| formula | system | theory | remark | areal binding energy per interlayer interface [meV/Å²] |
|---|---|---|---|---|
| 6-layer stack of WS2 in AbA CaC AbA CaC AbA BcB stacking | sites lettered from the bottom, anions in capitals | rev-vdW-DF2 | not checked against measurements; this method probably binds layers somewhat too strongly | 22.57 |
| 6-layer stack of BN in Ab Bc Ca Bc Ab Bc stacking | sites lettered from the bottom, anions in capitals | DFT (LDA) | not checked against measurements; the LDA lacks long-range dispersion | 10.28 |